DFT results

compound & space group & case & functional & net magnetization [μB/atom] \\
\hline
BaMnFeP$_2$(100) surface & I$\bar{4}$m2 & 3.8 Å film & PBEsol & 0.96 \\
Ni$_2$Rh$_2$Pd & Immm & - & HSEsol & 0.89 \\
HfCrP & Pnma & (001) surface, 7.5 Å film & PBEsol & 0.00 \\
La$_3$CrAl$_3$Ge$_2$ & P$\bar{6}$2m & - & HSE06 & 0.34 \\
WCo$_5$(10$\bar{1}$0) surface & P$\bar{6}$2m & 3.8 Å film & r2SCAN & 1.53 \\
CaFeSn$_3$ & I4mm & - & HSE06 & 0.40 \\
Ta$_2$MnRu$_3$ & P4/mmm & - & PBEsol+SOC & 0.73 \\
AlNi$_6$Cu & P4/mmm & - & r2SCAN & 0.36 \\